Calculated properties

electron-impact ion-pair formation from gas-phase RhCl(CO)3 giving Rh(CO)3⁺ and Cl⁻ by r²SCAN-D4//ωB97X-D3(BJ) (remark: not checked against measurements) => thermochemical threshold E_th(0 K) 7.80 eV
the gas-phase dissociative electron attachment e⁻ + ZrCp2Cl2 → ZrCp2Cl⁻ + Cl by PBE0-D3(BJ)//ωB97X-D3(BJ) (remark: not checked against measurements; a ground state's spin is unsure) => thermochemical threshold E_th(0 K) 3.87 eV
gaseous MoF2(NH2)⁺, triplet, cation of: amidodifluoromolybdenum by ωB97X-D3(BJ) => molybdenum–fluorine distance (centre to ligand) 1.800 Å, interatomic distance d(Mo-N) 1.850 Å, θ_F-Mo-F 115 °, fluorine–molybdenum–nitrogen angle 122 °
combined attack of HF and H3O⁺ on a Si(NH2)3-N(CH3)SiH3 cluster representing SiCN with Si–N bond rupture in aqueous medium, associative reaction path, 1 M etchant as a preformed complex, 3 added explicit waters by ωB97M-V/SMD//B3LYP-D4 (remark: this method missed its lab check) => electronic energy of INT3 (adduct) relative to the separated reactants -254.2 kJ mol⁻¹, electronic energy of the fourth transition state (hydrogen transfer) relative to the isolated reactants -213.9 kJ mol⁻¹, E(adduct INT4) − E(separated reactants) -220.6 kJ mol⁻¹, electronic energy of the fifth transition state relative to the separated reactants (H transfer) -205.8 kJ/mol, ΔE_el(INT5, adduct) vs. separated reactants -228.0 kJ mol⁻¹, electronic energy of the sixth transition state relative to the separated reactants (Si-N breaks) -201.7 kJ/mol
4H-SiC (space group P63mc), As on Si's site next to interstitial O, 4H polytype, charge 0, spin 1/2, on the quasi-cubic site of Si, about C1 symmetry, nucleus: O with 1 C at 1.38 Å and 2 Si at 1.63 to 2.06 Å, part of the defect, 1.63 Å from the atom with the most spin by HSE06 (remark: this charge is never the stable one; probably depends on the cell's size) => ¹⁷O HFC principal value A_ii (lowest in magnitude) -40.6 MHz, principal component of A(¹⁷O) with the second-largest magnitude -40.8 MHz, oxygen-17 hyperfine interaction tensor eigenvalue farthest from zero -42.0 MHz, core contribution to the ¹⁷O Fermi contact term -0.89 MHz
rock salt GaN with Hf on 12.5% of the cation sites and compensating vacancies on 4.17% of the cation sites, stress-free, one quasi-random Ga40Hf6N48 cell by HSE06 on r²SCAN+rVV10 geometries (remark: not checked against measurements) => ΔE_VBM with respect to the wurtzite phase (aligned at anion sites) -0.24 eV, CBM offset from the wurtzite phase with alignment at the anions -0.20 eV
an adatom of Si on free-standing monolayer 2H-MoTe2 by rev-vdW-DF2 (remark: the same atoms are lower as another defect; such values missed their lab check) => (+2/+1) charge transition level above the VBM 0.04 eV, (+2/+1) charge transition level below the CBM 1.07 eV, vacuum-referenced (+2/+1) charge transition level -5.04 eV, (+1/0) charge transition level above the VBM 0.59 eV, (+1/0) charge transition level below the CBM 0.52 eV, vacuum-referenced (+1/0) charge transition level -4.49 eV
adsorbed CH3CHNHCH3 on Rh(111) by rev-vdW-DF2 (remark: this method missed its lab check) => E_f [CH4(g)/NH3(g)/H2(g) reference] 1.31 eV